First-principles data

| Compound | Symmetry | System | Theory | Surface energy [J/m²] |
|---|---|---|---|---|
| ordered Ga<sub>0.25</sub>Al<sub>0.75</sub>N | Pmn2<sub>1</sub> | (100) surface plane, film thickness 7.8 Å | GGA-PBEsol | 2.29 |